Simulation summary

Crystal, Symmetry, System, Functional, Largest on-site spin moment [μB]
rhombohedral NaY2FeO6, #148, uniaxial strain ∥ [0001]: +3%, mBJ, 2.489